DFT results

Formula	Case	Functional	Remark	Result
hydroxylated monoclinic HfO<sub>2</sub>(-111) (2.3 terminal and 2.3 bridging OH per nm²) with OH replaced by F at 3.1 per nm²	recoil ejection of HfF from the surface, one trajectory at a recoil energy of 20.18 eV, collective outward-normal kick to HfF including bridging ligands, 6 Hf-O and 1 F-Hf surface bonds, Hf 2.01 Å below the highest atom, 1.31 nm² cell, 0 K, departing species defined as the kicked atoms and any ligands hanging on them, excluding any that split off	r2SCAN molecular dynamics	may be off, as the trajectory didn't conserve energy well	force pulling the departing fragment back (at 135.95 fs) -0.23 eV/Å; force pulling the departing fragment back (at 177.26 fs) 0.89 eV/Å; force pulling the departing fragment back (at 242.12 fs) -1.72 eV/Å; force pulling the departing fragment back (at 305.22 fs) 2.62 eV/Å; force pulling the departing fragment back (at 385.5 fs) 2.40 eV/Å
m-ZrO<sub>2</sub>(-111) surface, modified from bare by replacing O with 2 Cl (5.3 nm⁻²)	recoil ejection of ZrCl3 from the surface, outward-normal kick to ZrCl<sub>3</sub> (3× Zr-Cl surface bonds, Zr at −1.59 Å relative to the highest atom), 1.33 nm² cell area, 0 K, one trajectory, 2.031 eV recoil, fragment comprising the kicked atoms and ligands that remained bound to them, less any that dissociated	r2SCAN molecular dynamics	may be off, as the trajectory didn't conserve energy well	force pulling the departing fragment back (at 38.04 fs) 2.04 eV/Å; force pulling the departing fragment back (at 98.04 fs) 1.83 eV/Å; force pulling the departing fragment back (at 257.04 fs) 0.34 eV/Å; force pulling the departing fragment back (at 410.03 fs) 0.39 eV/Å